Computed values

We ran r2SCAN+rVV10 on a (001) slab of K2SnSe3 (P-1, #2) (top layer Se, then K, from the bulk band edges) and found that its ionization potential is 5.07 eV.